Simulation summary

We ran r²SCAN on diffusion of interstitial Zn in hexagonal tantalum boride (TaB₂) in P6/mmm and found that its Bader charge on Zn at the saddle point is -0.01 e, its Zn magnetic moment at the saddle point is 0 μB, its transition-state relaxation volume is 21.9 Å^3, its nearest zinc-boron distance at the transition state is 1.90 Å and its nearest zinc-tantalum distance at the transition state is 2.21 Å.
When interstitial Zn in amorphous SiOCN containing 11% H (total cell charge 0, mean over cells of the lowest-energy site) is calculated with r²SCAN (remark: the glass is a bond-switching model), the Bader charge on the Zn atom is 0.82 e and the M_tot is 0.0 μB.
We ran r2SCAN on r2SCAN+rVV10 geometries on a surface Zn atom (bonded to 3 S, and to Br of the adsorbate; 2.0 Å below the adsorbate-free surface's top heavy atom) beside reacted HBr (split into Br (on Zn) and H (on S)) on zinc-blende ZnS(110) with a monolayer of H₂S (one per top-layer Zn) that is one-third dissociated to SH and H (adsorbed at a surface density of 0.82 × 10¹⁴ per cm²) (remark: the surface is metastable, as it has a lower form; other products may be lower) and found that its Q_Bader of Zn (ground state) is 0.95 e and its atoms-in-molecules (AIM) charge on Zn with the core vacancy present and its charge counted is 1.44 e.
We ran r²SCAN on a vacant Se site (Va_Se) in zinc selenide (ZnSe) (defect charge of 0) (remark: the vacancy's electrons may be shared out unevenly) and found that its average net Bader charge of 3 zinc atoms at a distance of 1.9 Å from the defect centre is 0.56 e, its Bader atomic charge at a single Zn site (distance to defect centre: 3.0 Å) is 0.76 e, its average net Bader charge of 6 selenium atoms at a distance of 3.8 Å from the defect centre is -0.80 e, its average net Bader charge of 3 selenium atoms at a distance of 3.9 Å from the defect centre is -0.80 e and its average net Bader charge of 3 selenium atoms at a distance of 4.0 Å from the defect centre is -0.79 e.
We ran r2SCAN on r2SCAN+rVV10 geometries on a surface Zn atom (bonded to 3 O, and to Cl of the adsorbate; 1.4 Å below the adsorbate-free surface's top heavy atom; Zn-O 1.92 to 1.96 Å, Zn-adsorbate Cl 2.41 Å) beside intact adsorbed HfCl4 on hydroxylated wurtzite ZnO(0001), with 5.6 bridging OH per nm² (coverage 0.92 per nm²) (remark: the slab has an unscreened polarization field; a bond of the surface opens) and found that its Q_Bader of Zn (ground state) is 1.25 e and its atoms-in-molecules (AIM) charge on Zn with the core vacancy present and its charge counted is 1.83 e.
When diffusion of interstitial Zn in hexagonal tungsten carbide (WC) in P6̄m2 is calculated with r²SCAN, the Bader charge on Zn at the saddle point is 0.05 e, the Zn magnetic moment at the saddle point is 0 μB, the transition-state relaxation volume is 15.0 Å^3, the nearest zinc-carbon distance at the transition state is 1.93 Å and the nearest zinc-tungsten distance at the transition state is 2.24 Å.
We ran r²SCAN on an extra Zn atom in amorphous Ti38B25N37 (relaxed from the largest voids, mean over sites) (remark: a learned potential made the glass) and found that its q_Bader(Zn) at the lowest-barrier saddle point is 0.38 e, its volume of the Bader basin of Zn at the easiest hop's saddle is 13.3 Å^3, its magnetic moment of Zn at the saddle point of the jump with the lowest migration barrier is 0 μB and its nearest-neighbour distance of Zn at the saddle point of the lowest-barrier hop is 2.06 Å.
When zinc incorporated on the boron sublattice in NbB2 in P6/mmm is calculated with r²SCAN, the Bader charge on Zn is -0.45 e, the magnetic moment on the Zn atom is 0 μB, the V_rel is 9.4 Å^3, the shortest zinc-boron distance is 1.97 Å and the shortest zinc-niobium distance is 2.55 Å.
We ran r2SCAN on r2SCAN+rVV10 geometries on a Zn atom (in C2H5Zn; bonded to C, and to 2 N of the surface) of reacted ZnEt2 (split into C2H5Zn (on N) and C2H5 (on Si)) on bare β-Si3N4(10-10) (coverage 0.76 per nm²) (remark: other products may be lower) and found that its Q_Bader of Zn (ground state) is 0.96 e, its atoms-in-molecules (AIM) charge on Zn with the core vacancy present and its charge counted is 1.51 e and its screening electrons gained by the adsorbate with the core hole (Bader count, which overstates charge transfer) is 0.24.
When vacancy-assisted Zn migration in hexagonal niobium nitride (NbN) in P6̄m2 (N-site substitutional–vacancy pair, vacancy also on the N site) is calculated with r²SCAN, the zinc Bader net charge in the minimum-energy state is -0.77 e, the magnetic moment of Zn in the lowest-energy state is 0 μB, the defect relaxation volume in the ground state is 11.1 Å^3, the nearest zinc-niobium separation in the lowest-energy state is 2.33 Å and the nearest zinc-nitrogen separation in the lowest-energy state is 2.92 Å.